Computed values

With r²SCAN, we obtain for CdI2-type CoBr2 a lattice parameter a of 3.746 Å and a lattice parameter c of 6.346 Å. Experiment gives it a = 3.728 Å (CdI2 type).
Calculations on rock-salt MgS in Fm-3m with GGA-PBE yield a lattice parameter a of 5.232 Å. As measured, it has a = 5.2 Å (cubic, 298 K).
Calculations on FeBr2 (iron bromide) in P-3m1, trigonal with HSE06+D3 (remark: D3 may have made this false) yield a lattice parameter a of 3.731 Å and a lattice parameter c of 6.086 Å. In the lab, FeBr2 (P-3m1) shows a = 3.74, c = 6.17 Å (CdI2 type).
With r2SCANh, we obtain for intermetallic RbBi2 in Fd-3m, cubic a lattice parameter a of 9.636 Å. As measured, it has a = 9.601 Å (C15 Cu2Mg type).